crystal & symmetry & method & remark & ΔE (vs. P3221 phase) [meV atom⁻¹] \\
\hline
stishovite (silicon(IV) oxide) & - & PBE & doubtful: it includes the strain energy of another functional's geometry & 178.1 \\
tin(IV) oxide & P3$_{1}$21 & HSE06 & doubtful: it includes the strain energy of another functional's geometry & 0.10 \\